Crystal, Symmetry, System, Functional, Remark, Result
Cu2CoSn, F-43m, on the lattice of Au2CoSn, hybrid DFT (HSE06), -, net spin moment 0.48 μ_B/atom
AlB3N4, No. 160, -, DFT (PBEsol), -, heat of formation -1.13 eV atom⁻¹
HfTaMn2, No. 65, -, DFT (r2SCAN), doubtful: it includes the strain energy of another functional's geometry, energy relative to the ordered P4/mmm structure 5.491 meV per atom
InGeBi, Pnma, -, DFT (r2SCAN), -, density 8.342 g/cm³; average nearest-neighbour interatomic distance 3.017 angstrom; cell parameter a 8.970 angstrom; lattice parameter b 3.241 angstrom; unit-cell parameter c 10.86 angstrom; ⟨d⟩ from the Ge site to its 10 NNs 3.190 angstrom